DFT results

formula	symmetry	case	functional	result	experiment
tetragonal V2PdCu	P4/mmm, tetragonal	shear strain of +3% between the [001] and [110] directions	r²SCAN	density of states within about 0.2 eV of the Fermi level 0.876 states/eV per atom; mean Fermi velocity 3.237 10⁵ m/s; energy relative to the unstrained cell 4.356 meV/atom; shear stress 3.528 GPa	-
orthorhombic In2O3 (indium sesquioxide)	Cmc21, orthorhombic	ε_biax = +3% in the (001) plane, all other strains zero	GW (G0W0@HSE06)	theoretical smallest direct gap 3.146 eV	unstrained In2O3 (cubic, Ia-3): band gap 2.8 eV (direct)
corundum-type V2O3	R-3c	-	optB88-vdW	density of states within about 0.2 eV of the Fermi level 0.892 states/eV per atom; spin polarisation near the Fermi level 73.29 %; largest spin moment on one atom 1.825 μB	ordered moment 1.2 μB (for V)
tetragonal Sc3HfAg4	P4/mmm, tetragonal	-	MACE-MPA-0 (machine-learned potential)	elastic constant C44 49.42 GPa; Poisson's ratio (Hill average) 0.322	-
cubic Pt7Cu	Fm-3m, cubic	(001)-plane biaxial strain: +3%	r²SCAN	density 19.52 g/cm³; mean distance to the nearest neighbour 2.752 Å; shortest distance from Cu to its first shell of neighbours 2.752 Å; longest distance from Cu to its first shell of neighbours 2.845 Å; strain normal to the (001) plane -3.871 %	unstrained Pt7Cu (kitagohaite, Ca7Ge type, Fm-3m): density 19.958 g/cm³ (calculated from X-ray cell)
tetragonal Zr2CoNiSb2	P-4m2, tetragonal	-	MACE-MPA-0 (machine-learned potential)	volume 18.8 Å³ per atom	-
InCuSc2O4	P-6m2	-	r²SCAN	density 5.054 g/cm³; mean distance to the nearest neighbour 2.028 Å; lattice constant a 3.194 Å; lattice constant c 12.36 Å; mean distance from the Sc site to its 6 nearest neighbours 2.120 Å	-
rhombohedral Fe3IrSi4	R3, rhombohedral	-	HSE	magnetic moment 0.62 μB per atom	-
orthorhombic Pd3Ag2Sn	Cmmm, orthorhombic	-	r²SCAN	lattice constant a 4.273 Å; lattice constant b 12.43 Å; lattice constant c 3.732 Å; density 10.95 g/cm³; mean distance to the nearest neighbour 2.764 Å	-
Zr6CSb	R-3	-	MACE-MPA-0 (machine-learned potential)	elastic constant C44 35.78 GPa; Poisson's ratio (Hill average) 0.327; longitudinal speed of sound in a polycrystal 4.869 km/s; transverse speed of sound in a polycrystal 2.470 km/s; elastic Debye temperature 301.0 K	-
trigonal Ba3Mg2Cu2Bi4	P-3m1, trigonal	(0001)-plane biaxial strain: -2%	r²SCAN	energy relative to the unstrained cell 8.264 meV/atom; mean in-plane stress, positive in tension -2.020 GPa	-
tetragonal NpNi2Si2	I4/mmm, tetragonal	-	mBEEF	magnetic moment 0.01 μB per atom	-
tetragonal Ta5NbSi4	P4/m, tetragonal	-	PET-OMat-S (machine-learned potential)	formation energy -0.58 eV per atom	-
BeK2SiTeSe3	P1	-	GGA-PBEsol	volume 27.2 Å³ per atom	-
orthorhombic AgCo5Al6	Cmmm, orthorhombic	-	SevenNet-l3i5 (machine-learned potential)	volume 12.4 Å³ per atom	-
tetragonal Tl2SeCl4Br2	I4/mmm, tetragonal	(001)-plane biaxial strain: -3%	r²SCAN	theoretical smallest direct gap 2.469 eV	-